gas-phase reaction SiH3N(C(CH3)(NCH3))(CH3) → HMe-amd + SiH2, HMe-amd: N,N'-dimethylacetamidine by CCSD(T)//PBE0-D3(BJ) (remark: the same calculation in ωB97M-V missed its lab check on main-group barriers; the saddle lies below the separated products) → ΔH‡ at 298 K for one step 146.8 kJ mol⁻¹
the gas-phase reaction Hf(CH3O)(MeCp)2(CH3) + C6H5OH → Hf(OC6H5)(MeCp)2(CH3) + CH3OH, second reactant: a molecular model of a phenolic hydroxyl; surface modeled: an oxidised carbon mask, or a resist by r²SCAN-D4//ωB97X-D3(BJ) (remark: not checked against measurements) → ΔH‡(298 K) relative to separated reactants on the singlet surface -9.7 kJ mol⁻¹
gas-phase reaction Si2Cl6 + H2O → SiCl3(OH) + SiHCl3 by r²SCAN-D4//PBE0-D3(BJ) (remark: not checked against measurements; the barrier from the reactants' complex may be much higher) → single-step enthalpy barrier at 298 K from separated reactants 136.2 kJ mol⁻¹
gas-phase reaction AlH2(OH) → AlH + H2O by PBE0-D3(BJ) (remark: not checked against measurements) → enthalpy of activation, ΔH‡, at T = 298 K for one step 292.5 kJ mol⁻¹, entropy of activation at 298 K and 1 bar (one step) 9 J/(mol K)
vapor-phase conversion of ReF₆ and Si₂H₆ into ReHF₅ and SiH₃SiH₂F by exchange of ligands by PBE0-D3(BJ)//ωB97X-D3(BJ) (remark: not checked against measurements; strong spin-orbit coupling is left out) → H(TS) − H(separated reactants) at 298 K on the doublet (S = 1/2) surface 72.6 kJ mol⁻¹
the gas-phase reaction cyclo[C(CH2CH3)(SiH3)CHCHCHCH] → cyclo[CH(CH2CH3)CHCHCHCH] + SiH2 by RPBE//PBE0-D3(BJ) (remark: the same calculation in ωB97M-V missed its lab check on main-group barriers) → ΔH‡ at 298 K for one step 239.9 kJ mol⁻¹
gas-phase reaction ZnEt2 + H2S → ZnEt(SH) + C2H6 by ωB97M-V//PBE0-D3(BJ) (remark: not checked against measurements; the barrier from the reactants' complex may be much higher) → single-step enthalpy barrier at 298 K from separated reactants 73.0 kJ mol⁻¹, ΔG‡ (298 K, 1 bar), one step, relative to separated reactants 117 kJ mol⁻¹, ΔG‡ (500 K, 1 bar), one step, relative to separated reactants 148 kJ mol⁻¹, ΔG‡ (700 K, 1 bar), one step, relative to separated reactants 178 kJ mol⁻¹
gas-phase reaction Ir(CH₂CHCH₂)(CO)₃ + HCOOH → Ir(HCOO)(CO)₃ + CH₃CHCH₂ by r²SCAN-D4//ωB97X-D3(BJ) (remark: the same calculation in ωB97M-V missed its lab check on activation energies) → ΔH‡(298 K) relative to separated reactants on the singlet surface 71.1 kJ mol⁻¹